1. N substituting for O together with added F near the amorphous SiO2/amorphous InGaZnO4 interface (structural model 2), 3.5 Å into the amorphous InGaZnO4 from interface 1: HSE06 hybrid DFT (remark: one site in one model; this method missed its lab check) isotropic part of the 14N hyperfine tensor at the atom with the largest spin, charge state -1 29.6 MHz